DFT results

| crystal | symmetry | expt. | theory | remark | result |
|---|---|---|---|---|---|
| BiSnF5 | C2/c | - | r2SCAN | - | pressure derivative of the band gap 129 meV/GPa; computed dE_g/d ln V -1.62 eV; computed hydrostatic deformation potential of the lowest direct gap (dE/d ln V) -2.35 eV; K 12.5 GPa |
| AgInS2 | Pna21 | AgInS2 (chalcopyrite, I-42d): bulk modulus 54.1 GPa | r2SCAN | - | pressure derivative of the band gap 18.7 meV/GPa; computed dE_g/d ln V -1.08 eV; computed hydrostatic deformation potential of the lowest direct gap (dE/d ln V) -1.08 eV; K 58.0 GPa |
| HgGeSe | #31 | - | r²SCAN+rVV10 | - | pressure derivative of the band gap -227 meV/GPa; computed dE_g/d ln V 5.30 eV; computed hydrostatic deformation potential of the lowest direct gap (dE/d ln V) 2.68 eV; K 23.3 GPa |
| Cu₂KH₃P₂O₈F₂ | #12 | - | r2SCAN | - | pressure derivative of the band gap -18.9 meV/GPa; computed dE_g/d ln V 0.85 eV; computed hydrostatic deformation potential of the lowest direct gap (dE/d ln V) 1.00 eV; volume dependence of the magnetic moment, ∂ln m/∂ln V -0.01; K 44.8 GPa |
| LiZnP | F-43m | - | r2SCAN | - | pressure derivative of the band gap -24.1 meV/GPa; computed dE_g/d ln V 1.69 eV; computed hydrostatic deformation potential of the lowest direct gap (dE/d ln V) -5.93 eV; K 70.0 GPa |
| Ta₂SrRb₂O₇ | #139 | - | r2SCAN | - | pressure derivative of the band gap 8.1 meV/GPa; computed dE_g/d ln V -0.71 eV; computed hydrostatic deformation potential of the lowest direct gap (dE/d ln V) 0.40 eV; K 86.7 GPa |
| fergusonite lutetium niobate | #15 | - | r2SCAN | - | pressure derivative of the band gap -5.1 meV/GPa; computed dE_g/d ln V 0.82 eV; computed hydrostatic deformation potential of the lowest direct gap (dE/d ln V) -0.48 eV; K 160 GPa |
| ordered K₁.₅Na₀.₅ThO₃ | #15 | - | r2SCAN | - | pressure derivative of the band gap 95.5 meV/GPa; computed dE_g/d ln V -5.90 eV; computed hydrostatic deformation potential of the lowest direct gap (dE/d ln V) -5.90 eV; K 61.8 GPa |
| VY₃O₇ | #20 | - | r2SCAN | - | pressure derivative of the band gap 1.8 meV/GPa; computed dE_g/d ln V -0.26 eV; computed hydrostatic deformation potential of the lowest direct gap (dE/d ln V) -1.37 eV; K 150 GPa |
| orthorhombic perovskite RhNdO₃ | - | - | r2SCAN | 4f levels left out | pressure derivative of the band gap 6.4 meV/GPa; computed dE_g/d ln V -1.29 eV; computed hydrostatic deformation potential of the lowest direct gap (dE/d ln V) -1.32 eV; K 199 GPa |
| C₁₃H₁₃N₃OS | #4 | - | r²SCAN+rVV10 | - | pressure derivative of the band gap -54.5 meV/GPa; computed dE_g/d ln V 0.92 eV; computed hydrostatic deformation potential of the lowest direct gap (dE/d ln V) 0.97 eV; K 16.9 GPa |
| HfTiCo2Sb2 | Pm | - | r2SCAN | - | pressure derivative of the band gap 4.9 meV/GPa; computed dE_g/d ln V -0.75 eV; computed hydrostatic deformation potential of the lowest direct gap (dE/d ln V) -1.36 eV; K 153 GPa |
| C₁₂H₁₁Br₂CuN₃ | #4 | - | r²SCAN+rVV10 | - | pressure derivative of the band gap -77.6 meV/GPa; computed dE_g/d ln V 0.90 eV; computed hydrostatic deformation potential of the lowest direct gap (dE/d ln V) 0.81 eV; K 11.6 GPa |
| SrZnCoP₂O₈ | #2 | - | r²SCAN+U | - | pressure derivative of the band gap -8.7 meV/GPa; computed dE_g/d ln V 0.75 eV; computed hydrostatic deformation potential of the lowest direct gap (dE/d ln V) 0.70 eV; volume dependence of the magnetic moment, ∂ln m/∂ln V 0.01; K 86.1 GPa |
| Ti(HPO4)2·H2O | P21/c | - | r²SCAN+rVV10 | - | pressure derivative of the band gap 0.6 meV/GPa; computed dE_g/d ln V -0.02 eV; computed hydrostatic deformation potential of the lowest direct gap (dE/d ln V) -0.08 eV; K 31.0 GPa |
| C₂H₄Ba₂F₂O₆S₂ | #14 | - | r²SCAN+rVV10 | - | pressure derivative of the band gap 105 meV/GPa; computed dE_g/d ln V -4.51 eV; computed hydrostatic deformation potential of the lowest direct gap (dE/d ln V) -4.36 eV; K 43.0 GPa |
| AlYSr₂S₅ | #36 | - | r2SCAN | - | pressure derivative of the band gap -74.1 meV/GPa; computed dE_g/d ln V 3.53 eV; computed hydrostatic deformation potential of the lowest direct gap (dE/d ln V) 3.15 eV; K 47.7 GPa |
| PbTiO3 | P21/m | PbTiO3 (P4mm): bulk modulus 81.56 GPa | r2SCAN | - | pressure derivative of the band gap -51.2 meV/GPa; computed dE_g/d ln V 2.25 eV; computed hydrostatic deformation potential of the lowest direct gap (dE/d ln V) 2.25 eV; K 43.9 GPa |
| C₇H₁₁NO₄ | #4 | - | r²SCAN+rVV10 | - | pressure derivative of the band gap -75.2 meV/GPa; computed dE_g/d ln V 1.37 eV; computed hydrostatic deformation potential of the lowest direct gap (dE/d ln V) 1.37 eV; K 18.2 GPa |
| 6H-perovskite Ru₂DyBa₃O₉ | - | - | r2SCAN | 4f levels left out; 4f moments left out | pressure derivative of the band gap 17.1 meV/GPa; computed dE_g/d ln V -2.27 eV; volume dependence of the magnetic moment, ∂ln m/∂ln V 0.14; K 132 GPa |
| NbBa₃NaO₆ | #167 | - | r2SCAN | - | pressure derivative of the band gap 14.5 meV/GPa; computed dE_g/d ln V -1.34 eV; computed hydrostatic deformation potential of the lowest direct gap (dE/d ln V) -1.34 eV; K 92.2 GPa |
| Sr₆YFeB₆O₁₈ | #148 | - | r²SCAN+U | - | pressure derivative of the band gap 14.4 meV/GPa; computed dE_g/d ln V -1.24 eV; computed hydrostatic deformation potential of the lowest direct gap (dE/d ln V) -2.23 eV; volume dependence of the magnetic moment, ∂ln m/∂ln V 0.01; K 86.3 GPa |
| KHg(SCN)3 | P21/m | - | r2SCAN | - | pressure derivative of the band gap -85.0 meV/GPa; computed dE_g/d ln V 1.06 eV; computed hydrostatic deformation potential of the lowest direct gap (dE/d ln V) 0.91 eV; K 12.5 GPa |
| IrSrF₆ | #148 | - | r2SCAN | - | pressure derivative of the band gap -15.8 meV/GPa; computed dE_g/d ln V 0.20 eV; computed hydrostatic deformation potential of the lowest direct gap (dE/d ln V) 0.26 eV; volume dependence of the magnetic moment, ∂ln m/∂ln V 0.01; K 12.4 GPa |